With r²SCAN+rVV10, we obtain for tetragonal Ba1 Ga3 Mg1 [I-4m2, no. 119] a net magnetic moment of 0.00 μB/atom.

Calculations on triclinic B2 O5 Pd1 Sr1 [P1, no. 1] with r²SCAN yield a shear modulus of 27 GPa and a Young's modulus of 69 GPa.

With r²SCAN, we obtain for EuWC2 [Pnma] a volume of 14.0 Å³/atom.

Calculations on trigonal Cl6 V1 W1 [P-31m, no. 162] with r²SCAN+U+rVV10 yield a calculated least direct gap of 1.04 eV.

Calculations on TaNi2Ir [Cmcm] with r²SCAN yield a density of 15.65 g/cm³, an energy above competing phases of -19 meV/atom, a cohesive energy of 6.59 eV/atom and a states at Fermi level of 0.28 per eV per atom.

Calculations on rhombohedral O2 Rb1 Rh1 [R-3m, no. 166] with PBE yield a calculated band gap of 1.18 eV.

Calculations on cubic Ba2 O6 Pb1 Th1 [Fm-3m, no. 225] with r²SCAN yield a net magnetic moment of 0.00 μB/atom.

With r²SCAN, we obtain for hexagonal Cd1 Fe6 Ge6 [P6/mmm, no. 191] a formation energy of 0.06 eV/atom.

Calculations on rhombohedral N1 Sn1 V3 [R-3c, no. 167] with r²SCAN yield a net magnetic moment of 0.00 μB/atom.

Calculations on hexagonal Ce2 Ir1 Os3 [P6_3/mmc, no. 194] with PBE yield a volume of 18.5 Å³/atom.

Calculations on Li2MnS2 [I212121] with PBEsol yield a calculated band gap of 1.79 eV.

Calculations on tetragonal Co1 Cs1 O2 [I4_1/amd, no. 141] with r²SCAN+U yield a density of 4.97 g/cm³ and an energy above competing phases of 48 meV/atom.